Computed values

1. ordered ZrSi0.5Ge0.5 (P21/c), 2/2 SL: r²SCAN mean separation ⟨d⟩ between silicon and its 9 closest neighbors 2.737 Å, mean separation ⟨d⟩ between germanium and its 9 closest neighbors 2.772 Å
2. Co2Nb2SiGe (Pmc21), 4/4 SL: r²SCAN mean separation ⟨d⟩ between silicon and its 9 closest neighbors 2.492 Å